{"compound": "V_O + 2 F near the a-HfO2/a-InGaZn4O7 interface", "system": "depth in a-InGaZn4O7 = 2.7 Å, relative to interface 1", "method": "DFT-r2SCAN", "remark": "one site in one model; includes a wider rearrangement of the stack; a lower structure may be missing; not checked against measurements", "binding energy (positive if bound) relative to 2 separate atoms of interstitial F 6.1 Å into the amorphous InGaZn4O7 (Fermi level at the VBM of amorphous InGaZn4O7) [eV]": 1.87, "binding energy (positive if bound) relative to 2 separate atoms of interstitial F 6.1 Å into the amorphous InGaZn4O7 (Fermi level at mid-gap of amorphous InGaZn4O7) [eV]": 1.87, "binding energy (positive if bound) relative to 2 separate atoms of interstitial F 6.1 Å into the amorphous InGaZn4O7 (Fermi level at the CBM of amorphous InGaZn4O7) [eV]": 1.87}